crystal, symmetry, theory, result
CaMnBr4Cl2, C2, r2SCAN+rVV10, ρ 3.570 g/cm³; mean nearest-neighbour distance 2.423 Å; lattice parameter a 6.719 Å; b 11.59 Å; c 6.207 Å; β angle of the conventional unit cell 110.9 deg
TaRu5Si4, P4/mmm, r2SCAN, ρ 10.20 g/cm³; mean nearest-neighbour distance 2.512 Å; lattice parameter a 2.908 Å; c 15.37 Å; average distance from the Ta site to its 14 nearest neighbors 2.896 Å
ScAlBi2O6, Cm, r2SCAN, ρ 7.365 g/cm³; mean nearest-neighbour distance 1.990 Å; lattice parameter a 10.29 Å; b 3.961 Å; c 6.554 Å; β angle of the conventional unit cell 98.38 deg
GaAl3N3As, Pm, r2SCAN, ρ 4.196 g/cm³; mean nearest-neighbour distance 1.975 Å; lattice parameter a 5.795 Å; b 3.307 Å; c 5.860 Å; β angle of the conventional unit cell 109.4 deg
Ca3ZnAl3In2, P-62m, r2SCAN, ρ 3.927 g/cm³; mean nearest-neighbour distance 2.895 Å; lattice parameter a 7.449 Å; c 4.367 Å; average distance from the In site to its 9 nearest neighbors 3.081 Å
Al4N3As, Pmm2, r2SCAN, ρ 3.692 g/cm³; mean nearest-neighbour distance 1.973 Å; lattice parameter a 3.238 Å; b 6.827 Å; c 4.574 Å; average distance from the Al site to its first coordination shell 1.933 Å
Hf3Au2, I4/mmm, r2SCAN, ρ 15.42 g/cm³; lattice parameter a 3.464 Å; c 16.68 Å; average distance from the Hf site to its 14 nearest neighbors 3.205 Å
BeMg3SeTe3, Cm, r2SCAN, ρ 3.902 g/cm³; mean nearest-neighbour distance 2.542 Å; lattice parameter a 15.88 Å; b 4.335 Å; c 7.568 Å; β angle of the conventional unit cell 117.3 deg